First-principles data

Task: estimate the ωB97X-D3(BJ) result for the gas-phase ligand exchange Hf(N(CH3)2)3Cp + SiH2Cl2 → Hf(N(CH3)2)2CpCl + SiH2ClN(CH3)2.
Answer: r(Hf–Cl) for the bond formed in the first product 2.41 Å, Mayer bond index for the Hf-Cl bond formed in the first product 1.01, Hf Hirshfeld charge (first product) 0.58 e, distance between the newly bonded Si and N atoms in the second product 1.70 Å, Mayer bond order of the new Si-N bond in the second product 1.21 and Hirshfeld (stockholder) charge on the second product's Si atom 0.36 e